Computed values

layered perovskite rubidium lanthanum tantalate / r2SCAN meta-GGA / highest polar longitudinal optical phonon frequency 923 cm-1
CuPt-ordered AlAs2Ga, at 600 K / r2SCAN meta-GGA / 50% thermal conductivity accumulation frequency 64 cm-1 / 90% thermal conductivity accumulation frequency 123 cm-1
Al3As4In in P-43m / r2SCAN meta-GGA / vibrational free energy F_vib at T = 50 K 39 meV per atom / vibrational free energy F_vib at T = 100 K 36 meV per atom / vibrational free energy F_vib at T = 200 K 20 meV per atom / vibrational free energy F_vib at T = 298 K -6 meV per atom / vibrational free energy F_vib at T = 600 K -126 meV per atom / vibrational free energy F_vib at T = 1000 K -344 meV per atom
CFMgO3Rb in P-62m / r2SCAN meta-GGA (remark: signs depend on the cell's orientation) / second harmonic generation (SHG) coefficient d11 -0.77 pm/V